Calculated properties

Li2O4PbSi (Pmn21)
functional: HSE06 hybrid DFT
calculated lowest direct bandgap: 4.60 eV

O12Rb4SbTa3 (R-3m)
functional: a symmetry test for piezoelectricity
magnitude of d_33 along [001]: 0.0 pC/N
maximum thickness-mode coupling k_t² for longitudinal bulk acoustic waves: 0.0 %
d_33,max: 0.0 pC/N
maximum longitudinal piezoelectric stress coefficient: 0.00 C/m²
largest thin-film transverse piezoelectric coefficient e31,f: 0.00 C/m²
maximum longitudinal piezoelectric voltage coefficient: 0 mV m/N

Co2Ge2Sc (I4/mmm)
functional: DFT (PBEsol)
calculated band gap: 0.0 eV

BaCd2Pt2 (I4/mmm)
functional: r2SCAN meta-GGA
spectral bandwidth of optical hyperbolicity: 0.00 eV
C*: 2
perceptual lightness L*: 76
CIE a*: -1
b* component in CIE L*a*b* color space: 1
plasma energy (minimum over polarisation directions): 4.13 eV

GaO4Sb (P21212)
functional: HSE06 hybrid DFT
magnetization M: 0.0 Bohr magnetons per atom

Li2TeI6 (R-3)
functional: r2SCAN+rVV10
effective mass of electrons: 2.66 m₀

CsF4Lu (Cmcm)
functional: r2SCAN+rVV10
cell volume per atom: 21 Å³ per atom

ClCsFI (P21/m)
functional: r2SCAN meta-GGA
cell volume per atom: 38 Å³ per atom

BiCr3Se6 (C2/m)
functional: r2SCAN+rVV10, averaged at 300 K
avg. m_h*: 0.46 m₀

MgNiB (Pnma)
functional: r2SCAN meta-GGA
solar absorptivity of a planar surface: 36 %
LSPR quality factor −ε′/ε″ (λ = 250 nm): 0.32
R(250 nm): 46 %
visible light transmittance of a film 10 nm thick: 27 %
difference in %R between polarizations (λ = 250 nm): 20 points
ratio of the second-largest to the largest principal plasma energy: 0.63

Y3ThZn4 (Im-3m)
functional: r2SCAN meta-GGA
maximum magnetic moment on an individual atom: 0.17 Bohr magnetons
magnetisation μ_0M: 0.00 T
Fermi-level spin polarization magnitude: 0.0 %
min(E_non-FM) − E_FM: -16.2 meV per magnetic atom

F6H8O3Si7 (P1)
functional: HSE06 hybrid DFT
calculated lowest direct bandgap: 4.09 eV

F6K3Y (Fm-3m)
functional: r2SCAN meta-GGA
magnetization M: 0.0 Bohr magnetons per atom

LuS2Y (R-3m)
functional: r2SCAN meta-GGA
mass density: 6.75 g/cm3
energy above the convex hull of competing phases: -2 meV atom⁻¹
cohesive energy E_c: 5.76 eV/atom
total density of states (TDOS) at E_F: 0.43 per eV per atom

Ce4Ge6MgRh6 (Im-3m)
functional: r2SCAN meta-GGA
remark: the magnetic order is undecided
maximum magnetic moment on an individual atom: 0.79 Bohr magnetons
magnetisation μ_0M: 0.12 T
Fermi-level spin polarization magnitude: 74 %
min(E_non-FM) − E_FM: 1 meV per magnetic atom

LiNiO2 (C2/m)
functional: r2SCAN+U
maximum magnetic moment on an individual atom: 0.97 Bohr magnetons
magnetisation μ_0M: 0.00 T
min(E_non-FM) − E_FM: -6 meV per magnetic atom

B2CNb6 (P-31m)
functional: r2SCAN meta-GGA
cell volume per atom: 15 Å³ per atom

AlSiTc (P4/nmm)
functional: r2SCAN+rVV10
magnetization M: 0.0 Bohr magnetons per atom

Br6Cs2Te (P-3m1)
functional: r2SCAN+rVV10
enthalpy of formation: -1.2 eV/atom

Ba2PdTiO6 (Fm-3m)
functional: HSE06 hybrid DFT
enthalpy of formation: -2.3 eV/atom

AuH3K2 (C2/c)
functional: an independent-particle absorption spectrum (r2SCAN, shifted to HSE06's gap)
independent-particle electronic dielectric constant: 3.82
long-wavelength birefringence in the independent-particle approximation: 0.183
long-wavelength refractive index (IPA): 1.95
polarization-dependent absorption edge shift: 1.15 eV
calculated optical absorption edge minus bandgap: 0.04 eV

AuCl4Cu (C2/c)
functional: r2SCAN+D4
enthalpy of formation: -0.6 eV/atom

HoLaO2Te (P4/nmm)
functional: r2SCAN meta-GGA
remark: 4f moments left out
magnetization M: 0.0 Bohr magnetons per atom

LiC5O4N2H3·H2O (P1)
functional: HSE06+D3
magnetization M: 0.0 Bohr magnetons per atom

AlAsO4 (P3121)
functional: HSE06 hybrid DFT
calculated band gap: 6.3 eV

Mg3SbN (Pm-3m)
functional: r2SCAN, of the electrons alone, at long wavelengths
n: 3.224
double refraction: 0.000

BiPdSe (P213)
functional: r2SCAN+rVV10
mass density: 9.70 g/cm3
energy above the convex hull of competing phases: -32 meV atom⁻¹
cohesive energy E_c: 3.65 eV/atom
total density of states (TDOS) at E_F: 0.39 per eV per atom
measured: density = 9.86 g/cm³ (padmaite, calculated from X-ray cell)

H6O6P3Sc (R-3)
functional: HSE06 hybrid DFT
calculated lowest direct bandgap: 7.20 eV

PrPd2Hg4Tl3 (I-4m2)
functional: PBEsol, at 300 K with vibrations
PBEsol volume at 300 K including vibrational effects: 23.92 Å³ per atom

Na13Sn3Te2 (I4/mmm)
functional: r2SCAN meta-GGA
enthalpy of formation: -0.5 eV/atom

CsAu(OH)2 (C2)
functional: r2SCAN meta-GGA
cell volume per atom: 20 Å³ per atom

CCTO (CaCu3O12Ti4)
functional: r2SCAN+U
magnetization M: 0.0 Bohr magnetons per atom